{"compound": "Cd₄SSe₂Te(1 0 0) surface", "space_group": "I4̄2m, #121", "system": "6.1 Å thick layer", "method": "HISS", "remark": "doubtful: it includes the strain energy of another functional's geometry", "surface energy [J m-2]": 0.41}